Computed values

## L12 AlCu3
PET-OMAD-S (machine-learned potential) results
cell volume per atom: 12.0 Å³ per atom

## CdF6MgRb2 (P4/mmm), neutral missing Rb atom (V_Rb), 40-site supercell
B3LYP results
computed largest energy gap near the Fermi level: 6.198 eV
computed HOMO-LUMO gap: 0.000 eV
maximum local spin moment: 0.110 μ_B

## AuCdRbS2 (Pcca), (001) surface plane, d_slab = 7.0 Å
vdW-DF3-opt1 results
remark: doubtful: it includes the strain energy of another functional's geometry
surface energy per unit area: 0.53 J m⁻²

## Si3Sn (Pmmn), (100) surface plane, 12.1-Å-thick slab passivated with hydrogen
HISS+SOC results
computed bandgap: 1.89 eV

## GeMoSi (P4/mmm), (110) surface plane, d_slab = 9.2 Å
HSE06 hybrid DFT results
work function: 4.24 eV

## Ag2In (Pnma)
HSE12s results
average DOS within approximately ±0.4 eV of the Fermi level: 0.250 states/eV per atom

## Ni5Ge, (100) film, about 11 Å thick, with Co for the outermost Ni
DFT-LDA results
work function: 4.37 eV

## CoIrO6Pb (P312), neutral interstitial O (O_i), 27-site supercell
HISS results
remark: doubtful: the cells may be in different spin or electronic states, so their differences needn't come from the stated change
total spin magnetic moment of the cell: 6.258 μ_B

## Al6CaPt4 (P-6m2)
HSE06 hybrid DFT results
average DOS within approximately ±0.4 eV of the Fermi level: 0.315 states/eV per atom

## CNbV (P3m1), neutral missing Nb atom (Va_Nb) (site 1 of 3), 36 atoms per supercell, pure elements as reference
optB88-vdW results
remark: doubtful: it includes the strain energy of another functional's geometry
formation energy: 3.97 eV

## CsRbGd2Se4 (P2/m)
DFT (PBEsol) results
maximum local spin moment: 6.940 μ_B
E_mix (ref. RbGdSe2 and CsGdSe2, both R-3m): 4.775 meV per atom

## AlPt5 (P-62m), (10-10) surface plane, d_slab = 4.1 Å
MEAM (force field) results
surface energy per unit area: 2.15 J m⁻²

## CdMgSSe (Cm), (010) surface plane, d_slab = 4.2 Å
HISS results
remark: doubtful: it includes the strain energy of another functional's geometry
surface energy per unit area: 0.39 J m⁻²

## CoCuLuP2 (I-4m2), (100) surface plane, d_slab = 3.8 Å
MACE-MPA-0 (machine-learned potential) results
surface energy per unit area: 1.29 J m⁻²

## AsGa6N5 (Cm), neutral missing N atom (V_N) (site 4 of 5), 24-site supercell
HSE03 results
average DOS within approximately ±0.4 eV of the Fermi level: 0.152 states/eV per atom

## C14 Be2Re, (10-10) surface plane, d_slab = 3.8 Å
DFT (PBEsol) results
average nearest-neighbor distance: 2.213 Å
film thickness measured between the outermost atomic centers: 2.590 Å
shortest nearest-neighbor distance: 2.069 Å

## F2HfO6P2 (P-3m1), two-dimensional structure, 2 monolayers
DFT-LDA results
computed minimum direct band gap: 4.812 eV

## CoNi2Si4Ti2 (P3m1)
r2SCAN meta-GGA results
enthalpy of formation: -0.61 eV/atom

## C4MoNbTi6 (R3m), Pb dopant on a Ti site (Pb_Ti) (site 1 of 2), 1-in-12 replacement
SevenNet-l3i5 (machine-learned potential) results
substitutional energy: 3.27 eV

## CRhV2 (P6_3/mmc), neutral missing Rh atom (Va_Rh), 32-site supercell
r2SCAN+SOC results
average DOS within approximately ±0.4 eV of the Fermi level: 0.741 states/eV per atom

## diiron boride (I4/mcm), Ru dopant on a Fe site (Ru_Fe), 1-in-16 replacement
DFT (PBEsol) results
average DOS within approximately ±0.4 eV of the Fermi level: 0.868 states/eV per atom
spin polarization P close to the Fermi level: -4.62 %
total spin magnetic moment of the cell: 24.6 μ_B
maximum local spin moment: 1.828 μ_B

## As6Ca3Hf2Y (C2/m), (010) surface plane, d_slab = 17.8 Å
r2SCAN+SOC results
average DOS within approximately ±0.2 eV of the Fermi level: 0.337 states/eV per atom

## M'-type gadolinium tantalate
HSE06 hybrid DFT results
computed largest energy gap near the Fermi level: 5.641 eV
computed HOMO-LUMO gap: 5.641 eV
maximum local spin moment: 6.936 μ_B

## AsGa3PSb (P-4m2), Bi dopant on an As site (Bi_As), 1-in-4 replacement
DFT-LDA results
computed HOMO-LUMO gap: 0.000 eV

## Ga2Al2AsSb3 (Pm), neutral Sb vacancy (site 6 of 6), 32-atom cell, from the pure elements
HSE06 hybrid DFT results
remark: doubtful: it includes the strain energy of another functional's geometry
formation energy: 3.20 eV

## Ag7Al (Fm-3m), Ga dopant on an Al site (Ga_Al), 1-in-4 replacement
r2SCAN meta-GGA results
a: 8.166 Å
mean dopant-site bond length (CN = 12): 2.900 Å
lattice volume change on a per-atom basis: 0.107 %

## ZrNbSi2As2 (P4mm), neutral Si interstitial, 24-atom cell, from the pure elements
SevenNet-l3i5 (machine-learned potential) results
formation energy: 2.24 eV

## NbTe4Zr (C2/m)
OFR2 results
average DOS within approximately ±0.4 eV of the Fermi level: 0.567 states/eV per atom

## Ba2CaMg3 (P4/mmm)
DFT (PBEsol) results
average DOS within approximately ±0.4 eV of the Fermi level: 0.926 states/eV per atom

## Nb3Ir4Zn (P4/mmm)
SG4 results
average DOS within approximately ±0.4 eV of the Fermi level: 0.791 states/eV per atom

## HfPdZn2 (F-43m), neutral missing Zn atom (V_Zn) (next to 4 Hf and 4 Zn), 32 atoms per supercell, pure elements as reference
PET-OMAD-S (machine-learned potential) results
formation energy: 0.62 eV

## Cd2HgZnTe4 (Amm2), V substituting for Zn, 1 in 4
MACE-MPA-0 (machine-learned potential) results
substitutional energy: 1.42 eV